First-principles data

We ran r2SCAN on N-site C (C_N) in monoclinic Ga4NP2As (Pm) (1 of 4 replaced) and found that its unit-cell edge length a is 6.128 Å, its unit cell dimension b is 3.660 Å, its lattice parameter c is 6.521 Å, its average distance from the impurity site to the 4 nearest atoms is 2.028 Å and its per-atom volume change ΔV/V0 is -0.005 %.
We ran LDA on triclinic Pb3Se2Br2 (P-1) and found that its electron band mass is 0.25 m_e.
When N-site C (C_N) (next to 1 Hf and 5 Zr) in tetragonal ordered Hf0.6Zr0.4N (I4/mmm) (1 of 25 replaced) is calculated with r2SCAN+D3(BJ), the density of states within about 0.4 eV of the Fermi energy is 0.312 states/eV per atom.
We ran r2SCAN on neutral H in an interstitial position (H_i) in rhombohedral Mg2CdZn2O5 (R-3m) (periodic cell with 40 atoms) and found that its maximum atomic displacement in the host lattice is 0.310 Å.
We ran EV93 on the (100) surface of CuAsSe2 (Pna21) (3.8 Å film) and found that its electron affinity is 3.97 eV.
When ZnPS3 (P-1) is calculated with HISS, the calculated minimum direct band gap is 4.531 eV.
We ran r2SCAN on monoclinic Sc8Ir2CuAu3In2 (Pm) and found that its heat of formation is -0.79 eV/atom.
We ran PBEsol on rhombohedral Y2Ga2Se (R-3m) and found that its density of states within about 0.2 eV of the Fermi energy is 0.247 states/eV per atom, its polycrystalline shear modulus in the Voigt-Reuss-Hill approximation is 55.20 GPa, its Young's modulus (Voigt–Reuss–Hill average) is 134.7 GPa, its single-crystal elastic constant C11 is 178.9 GPa, its single-crystal elastic constant C12 is 44.04 GPa and its single-crystal elastic constant C13 is 48.08 GPa.